First-principles data

Calculations on a (210)-oriented Bi$_{2}$NiLa$_{4}$ surface (space group I-42d) (spin-paired calculation) with PBEsol yield a surface energy of 0.8 J/m².

With r2SCAN, we obtain for Sn$_{7}$Fe$_{9}$ (space group R-3m) a largest atomic moment of 2.68 μB, a magnetisation of 0.94 T, a size of the spin polarisation at Fermi level of 20 % and a lead of parallel spins over the best other order of 5 meV per magnetic atom.

With r2SCAN, we obtain for ZrThN$_{2}$ (space group R-3m) a net moment of 0.0 μB per atom.

Calculations on IrMg$_{2}$Sr (space group Cmcm) with r2SCAN yield a density of 5.64 g/cm³, an energy above competing phases of -17 meV/atom, a cohesive energy of 3.41 eV/atom and a states at Fermi level of 0.48 per eV per atom.

Calculations on Hf4AgB6Bi (space group P3m1) with PBEsol yield a density of 11.81 g/cm³, an energy above competing phases of 62 meV/atom and a states at Fermi level of 0.20 per eV per atom.

Calculations on Mg$_{2}$Ca$_{7}$Te$_{4}$Se$_{5}$ (space group Imm2) with r2SCAN yield a volume of 28 Å³ per atom.

Calculations on HoTe$_{3}$ (holmium tritelluride) (space group P2$_{1}$) with r2SCAN+D4 yield an energy of formation of -0.9 eV per atom.

Calculations on Ni$_{2}$Ca$_{5}$O$_{9}$ (space group P321) with r2SCAN+U+rVV10 yield a volume of 12 Å³ per atom.